First-principles data

| Crystal | Symmetry | System | Theory | Remark | Calculated band gap [eV] |
|---|---|---|---|---|---|
| BaCuGaS3 | #63 | on the lattice of BaScCuS3 | BLYP | - | 0.00 |
| Co3CuTaW | #160 | - | r²SCAN+rVV10 | - | 0.00 |
| SSeSn2 | #123 | - | rSCAN | - | 0.00 |
| N2O | #62 | - | DD-r²SCANH | - | 10.88 |
| Pt4Cu2Se3S3 | P3m1 | on the lattice of Pt4Ag2Se3S3 | r2SCAN meta-GGA | - | 0.00 |
| FeMn2PtNi4 | Pmmm | - | BLYP | not the ground state | 0.00 |
| Sr4CaZn | P4/mmm | -3.6% biaxial strain in the (001) plane | DFT (PBEsol) | - | 0.00 |
| CdH12O9Te | #146 | at 3 GPa | HSE06 hybrid DFT | - | 5.88 |
| C4F2InO2 | #2 | - | r2SCAN meta-GGA | - | 1.42 |
| C5H5Cl3Ti | #11 | at 1.5 GPa | r²SCANh | - | 3.59 |
| CuGaHg2Se4 | #39 | - | DFT (PBEsol) | - | 0.00 |
| SnCd2STe2 | C2/m | - | HSE06 hybrid DFT | - | 0.00 |